Formula, System, Theory, Remark, Electric quadrupole coupling constant C_Q of the O-17 nucleus [MHz]
"a-InGaZnO4 (low density, 5.53 g/cc)", "O atom (bonded to 3 Ga at 1.85 to 1.93 Å), defect-free, melt-quenched sample 3", LAK on r2SCAN geometries, such values missed their lab check; a learned potential made the glass, 5.60